Calculated properties

hexagonal GaN, Zn on the Ga site paired with Fe on the Ga site, charge 0, spin 2, about C1 symmetry, nucleus: Ga with 4 N at 1.94 to 1.98 Å, 3.2 Å from the atom with the most spin / r2SCAN on HSE06 geometries (remark: the isotropic part lacks core polarization; in a test radical the isotropic part was over 25% off the all-electron value) / isotropic hyperfine parameter a(⁶⁹Ga) 14.0 MHz / anisotropic part (A∥ − a_iso)/2 of the ⁶⁹Ga hyperfine interaction 1.54 MHz